First-principles data

| Crystal | System | Theory | Remark | Rice-Wang strengthening energy per solute atom (positive = strengthening, negative = embrittling), solute left at its as-cleaved site [eV] | Δ(2γ_int), solute left at its as-cleaved site [J/m2] |
|---|---|---|---|---|---|
| fcc Cu Σ3(111)[1-10] symmetrical tilt grain boundary with Be solute | A = 0.66 nm² per solute | r2SCAN meta-GGA | only its sign was checked against measurements | 0.11 | 0.03 |